Simulation summary

Compound; Space group; Case; Method; Specific surface energy [J m-2]
LaSc2N3; P-3m1; (10-12) surface; r2SCAN; 0.7
Pd₃Ba₅(110) surface; C2/m, No. 12; -; r2SCAN; 0.4
SnInZr(021) surface; Cmcm, No. 63; -; r2SCAN; 1.2
Zr₅Si₄(001) surface; P4₁2₁2, No. 92; -; r2SCAN; 2.0
KSrBi2; P4/mmm; (112) surface; r2SCAN; 0.3
V₈Y₇LaO₃₂(112) surface; I4̄, No. 82; -; r2SCAN; 1.1
Ga₂GeSe(113) surface; P4̄m2, No. 115; -; r²SCAN+rVV10; 0.8
Sn₂Ni₄Ca(101) surface; I4/mcm, No. 140; no spin; r2SCAN; 1.4